Calculated properties

Within r²SCAN with independent particles and HSE06's gap, at 589 nm, orthorhombic Nb3O7F (Cmm2) is found to have a Δn at 589 nm (for hν < direct E_g) of 0.137 and an index of refraction at λ = 589 nm (if hν is below the direct bandgap) of 2.18. cotunnite-type SnCl2 was studied in r²SCAN+rVV10 with independent particles and HSE06's gap, at 589 nm, where its Δn at 589 nm (for hν < direct E_g) equals 0.104 and its index of refraction at λ = 589 nm (if hν is below the direct bandgap) equals 2.29. Na2CaTeBr2 (I4/mmm) was studied in r²SCAN+rVV10 with independent particles and HSE06's gap, at 589 nm, where its Δn at 589 nm (for hν < direct E_g) equals 0.142 and its index of refraction at λ = 589 nm (if hν is below the direct bandgap) equals 2.04. beta-Ga2O3 was studied in r²SCAN+rVV10 with independent particles and HSE06's gap, at 589 nm, where its Δn at 589 nm (for hν < direct E_g) equals 0.021 and its index of refraction at λ = 589 nm (if hν is below the direct bandgap) equals 1.89. Within r²SCAN+rVV10 with independent particles and HSE06's gap, at 589 nm, monoclinic Ba2TaN3 (C2/c) is found to have a Δn at 589 nm (for hν < direct E_g) of 0.068 and an index of refraction at λ = 589 nm (if hν is below the direct bandgap) of 2.51. orthorhombic Zn2SbBF4 (P2_12_12_1) was studied in r²SCAN+rVV10 with independent particles and HSE06's gap, at 589 nm, where its Δn at 589 nm (for hν < direct E_g) equals 0.167 and its index of refraction at λ = 589 nm (if hν is below the direct bandgap) equals 2.17. Within r²SCAN+rVV10 with independent particles and HSE06's gap, at 589 nm, monoclinic LiScCl4 (P2/m) is found to have a Δn at 589 nm (for hν < direct E_g) of 0.100 and an index of refraction at λ = 589 nm (if hν is below the direct bandgap) of 1.85. Within r²SCAN with independent particles and HSE06's gap, at 589 nm, Ruddlesden–Popper Ba3Zr2O7 is found to have a Δn at 589 nm (for hν < direct E_g) of 0.033 and an index of refraction at λ = 589 nm (if hν is below the direct bandgap) of 2.04. Within r²SCAN+rVV10 with independent particles and HSE06's gap, at 589 nm, orthorhombic RbSnCl3 (Cmcm) is found to have a Δn at 589 nm (for hν < direct E_g) of 0.190 and an index of refraction at λ = 589 nm (if hν is below the direct bandgap) of 2.07. Within r²SCAN+rVV10 with independent particles and HSE06's gap, at 589 nm, rhombohedral SnF3 (R-3) is found to have a Δn at 589 nm (for hν < direct E_g) of 0.026 and an index of refraction at λ = 589 nm (if hν is below the direct bandgap) of 1.69. Within r²SCAN with independent particles and HSE06's gap, at 589 nm, cubic BaSrTi2O6 (Fm-3m) is found to have a Δn at 589 nm (for hν < direct E_g) of 0.000 and an index of refraction at λ = 589 nm (if hν is below the direct bandgap) of 2.37. Ba2MgMoN4 (P3121) was studied in r²SCAN with independent particles and HSE06's gap, at 589 nm, where its Δn at 589 nm (for hν < direct E_g) equals 0.048 and its index of refraction at λ = 589 nm (if hν is below the direct bandgap) equals 2.45. Within r²SCAN with independent particles and HSE06's gap, at 589 nm, Hg2Sb4O5Br4 (C2) is found to have a Δn at 589 nm (for hν < direct E_g) of 0.297 and an index of refraction at λ = 589 nm (if hν is below the direct bandgap) of 2.26. orthorhombic BaNb6O16 (Amm2) was studied in r²SCAN with independent particles and HSE06's gap, at 589 nm, where its Δn at 589 nm (for hν < direct E_g) equals 0.354 and its index of refraction at λ = 589 nm (if hν is below the direct bandgap) equals 2.40. monoclinic K2ZrSe3 (C2/m) was studied in r²SCAN with independent particles and HSE06's gap, at 589 nm, where its Δn at 589 nm (for hν < direct E_g) equals 0.116 and its index of refraction at λ = 589 nm (if hν is below the direct bandgap) equals 2.27. Within r²SCAN+rVV10 with independent particles and HSE06's gap, at 589 nm, orthorhombic Mg2ZnBN3 (Pmmm) is found to have a Δn at 589 nm (for hν < direct E_g) of 0.262 and an index of refraction at λ = 589 nm (if hν is below the direct bandgap) of 2.06. triclinic SrTiCl6 (P-1) was studied in r²SCAN+rVV10 with independent particles and HSE06's gap, at 589 nm, where its Δn at 589 nm (for hν < direct E_g) equals 0.067 and its index of refraction at λ = 589 nm (if hν is below the direct bandgap) equals 2.00. orthorhombic Cu2ZnSiS4 was studied in r²SCAN with independent particles and HSE06's gap, at 589 nm, where its Δn at 589 nm (for hν < direct E_g) equals 0.091 and its index of refraction at λ = 589 nm (if hν is below the direct bandgap) equals 2.62.